{"formula": "a 3-atom Sb cluster on α-cristobalite SiO2(101) with 4.9 F per nm²", "case": "lowest flat-lying form", "xc": "r2SCAN+rVV10", "shortest Sb-Sb distance within the cluster [Å]": 2.70, "shortest distance to a surface F atom [Å]": 3.61, "net Bader charge on the cluster [e]": 0.08, "net Hirshfeld spin moment on the cluster [μB]": 0.9, "adhesion energy against the free cluster frozen in this shape (positive if bound) [eV]": 0.38}
{"formula": "adsorbed antimony cluster of 6 atoms on clean α-Al2O3(0001)", "case": "energetically preferred flat adsorption geometry", "xc": "r2SCAN+rVV10", "remark": "the flat form isn't level", "shortest Sb-Sb distance within the cluster [Å]": 2.81, "shortest distance to a surface O atom [Å]": 2.17, "net Bader charge on the cluster [e]": 0.04, "net Hirshfeld spin moment on the cluster [μB]": 0.0, "adhesion energy against the free cluster frozen in this shape (positive if bound) [eV]": 4.09}
{"formula": "a 5-atom Sb cluster on monolayer h-BN", "case": "lowest heaped or upright form", "xc": "r2SCAN+rVV10", "shortest Sb-Sb distance within the cluster [Å]": 2.80, "shortest distance to a surface B atom [Å]": 3.52, "net Bader charge on the cluster [e]": 0.05, "net Hirshfeld spin moment on the cluster [μB]": 1.1, "adhesion energy against the free cluster frozen in this shape (positive if bound) [eV]": 0.58}
{"formula": "Sb_5 cluster adsorbed on a freestanding MoS2 monolayer with a top-side S vacancy concentration of 1/16", "case": "energetically preferred flat adsorption geometry", "xc": "r2SCAN+rVV10", "remark": "the flat form isn't level", "shortest Sb-Sb distance within the cluster [Å]": 2.68, "shortest distance to a surface S atom [Å]": 2.96, "net Bader charge on the cluster [e]": 0.26, "net Hirshfeld spin moment on the cluster [μB]": 0.7, "adhesion energy against the free cluster frozen in this shape (positive if bound) [eV]": 1.07}
{"formula": "supported Sb_3 cluster on bare c-TaN(100) with a distorted substrate", "case": "energetically preferred flat adsorption geometry", "xc": "GGA-PBEsol", "remark": "a soft, vacancy-free slab, unlike the real crystal", "shortest Sb-Sb distance within the cluster [Å]": 2.80, "shortest distance to a surface Ta atom [Å]": 2.89, "net Bader charge on the cluster [e]": -0.63, "net Hirshfeld spin moment on the cluster [μB]": 0.0, "adhesion energy against the free cluster frozen in this shape (positive if bound) [eV]": 4.69}
{"formula": "Sb_5 on clean TiN(100)", "case": "energetically preferred flat adsorption geometry", "xc": "r2SCAN+rVV10", "shortest Sb-Sb distance within the cluster [Å]": 2.75, "shortest distance to a surface Ti atom [Å]": 2.94, "net Bader charge on the cluster [e]": -1.21, "net Hirshfeld spin moment on the cluster [μB]": 0.0, "adhesion energy against the free cluster frozen in this shape (positive if bound) [eV]": 4.99}
{"formula": "Sb cluster with 3 atoms on W(110)", "case": "energetically preferred flat adsorption geometry", "xc": "r2SCAN+rVV10", "shortest Sb-Sb distance within the cluster [Å]": 3.12, "shortest distance to a surface W atom [Å]": 2.69, "net Bader charge on the cluster [e]": -0.70, "net Hirshfeld spin moment on the cluster [μB]": 0.0, "adhesion energy against the free cluster frozen in this shape (positive if bound) [eV]": 11.21}
{"formula": "Sb4 supported on H-capped Si(111), with a single H atom per top-layer Si atom", "case": "most stable structure that is 3D or stands on the surface", "xc": "r2SCAN+rVV10", "shortest Sb-Sb distance within the cluster [Å]": 2.82, "shortest distance to a surface H atom [Å]": 3.14, "net Bader charge on the cluster [e]": 0.05, "net Hirshfeld spin moment on the cluster [μB]": 0.0, "adhesion energy against the free cluster frozen in this shape (positive if bound) [eV]": 0.37}